Simulation summary

## PbMnO(BO₃) in #62
r2SCAN+U and HSE06 results
static dielectric constant: 15.0

## Li₄WO₅ in #2
r2SCAN meta-GGA results
static dielectric constant: 18.7

## SnGe4O9 in C2
r2SCAN meta-GGA results
static dielectric constant: 19.6

## RbPrSe₂ in #166
r2SCAN and r2SCAN+rVV10 results
static dielectric constant: 12.2

## Ruddlesden-Popper BaLa₂Fe₂O₇
r2SCAN+U and HSE06 results
static dielectric constant: 33.9

## CsCrP₂S₇ in #5
r2SCAN and HSE06 results
static dielectric constant: 8.0

## Tl2Sn2S3 in C2/c
r2SCAN and r2SCAN+rVV10 results
static dielectric constant: 108.0

## sodium calcium pyrophosphate in #2
r2SCAN meta-GGA results
static dielectric constant: 6.7

## CaCo₃(P₂O₇)₂ in #14
r2SCAN+U and HSE06 results
static dielectric constant: 8.3

## CrSbO4 in Cmmm
r2SCAN+U and HSE06 results
static dielectric constant: 10.4

## CdSb₂ in #98
r2SCAN and r2SCAN+rVV10 results
static dielectric constant: 26.5

## MgNbF₆ in #12
r2SCAN and HSE06 results
static dielectric constant: 5.5

## Mg₃WN₄ in #31
r2SCAN meta-GGA results
static dielectric constant: 8.8

## Rb2Be2Si2O7 in Pnn2
r2SCAN meta-GGA results
static dielectric constant: 5.9

## protactinium tetrabromide in #141
r2SCAN+rVV10 and HSE06 results
remark: has imaginary modes
static dielectric constant: 12.2

## magnesium metaphosphate in #15
r2SCAN meta-GGA results
static dielectric constant: 5.7

## FeOF in Pmn21
r2SCAN+U and HSE06 results
static dielectric constant: 14.0

## Gd₃YO₆ in #148
r2SCAN and HSE06 results
static dielectric constant: 13.2

## MgCoGe2O6 in P-1
r2SCAN+U and HSE06 results
static dielectric constant: 8.3

## Ba2SrCaS4 in P2/m
r2SCAN and r2SCAN+rVV10 results
static dielectric constant: 12.1

## BaNbVO₆ in #143
r2SCAN meta-GGA results
static dielectric constant: 20.4

## SrCaMgP₂ in #36
r2SCAN and r2SCAN+rVV10 results
static dielectric constant: 14.6

## BaCu2S2 in Pnma
r2SCAN meta-GGA results
static dielectric constant: 16.3

## BaLaAgTeS₂ in #63
r2SCAN and r2SCAN+rVV10 results
static dielectric constant: 14.1